* VZn2 (I4/mmm): r2SCAN states at the Fermi level per eV per atom of its element (V 3d) 0.60, states at the Fermi level per eV per atom of its element (Zn 3d) 0.006
* V3W3Al2 (Pmm2): r2SCAN states at the Fermi level per eV per atom of its element (V 3d) 1.29, states at the Fermi level per eV per atom of its element (W 5d) 0.58, states at the Fermi level per eV per atom of its element (Al 3p) 0.22
* GeNbTe (P4/nmm): r2SCAN+rVV10 states at the Fermi level per eV per atom of its element (Ge 4s) 0.008, states at the Fermi level per eV per atom of its element (Ge 4p) 0.061, states at the Fermi level per eV per atom of its element (Nb 4d) 1.17, states at the Fermi level per eV per atom of its element (Te 5s) 0.014, states at the Fermi level per eV per atom of its element (Te 5p) 0.12
* W3CoB4 (Pmm2): r2SCAN states at the Fermi level per eV per atom of its element (W 5d) 0.53, states at the Fermi level per eV per atom of its element (Co 3d) 0.72, states at the Fermi level per eV per atom of its element (B 2p) 0.079
* Hf2ZrSnN (Cmcm): r2SCAN states at the Fermi level per eV per atom of its element (Hf 5d) 0.58, states at the Fermi level per eV per atom of its element (Zr 4d) 0.71, states at the Fermi level per eV per atom of its element (Sn 5s) 0.016, states at the Fermi level per eV per atom of its element (Sn 5p) 0.18, states at the Fermi level per eV per atom of its element (N 2p) 0.056
* La3IrGa3Si2 (P-62m): r2SCAN states at the Fermi level per eV per atom of its element (La 5d) 0.43, states at the Fermi level per eV per atom of its element (La 4f) 0.047, states at the Fermi level per eV per atom of its element (Ir 5d) 0.17, states at the Fermi level per eV per atom of its element (Ga 4s) 0.010, states at the Fermi level per eV per atom of its element (Ga 4p) 0.15, states at the Fermi level per eV per atom of its element (Si 3p) 0.076
* Y2In (P6_3/mmc): r2SCAN states at the Fermi level per eV per atom of its element (Y 4d) 1.06, states at the Fermi level per eV per atom of its element (In 5s) 0.008, states at the Fermi level per eV per atom of its element (In 5p) 0.20
* Sr4RhPd (C2/c): r2SCAN states at the Fermi level per eV per atom of its element (Sr 4d) 0.40, states at the Fermi level per eV per atom of its element (Rh 4d) 0.23, states at the Fermi level per eV per atom of its element (Pd 4d) 0.059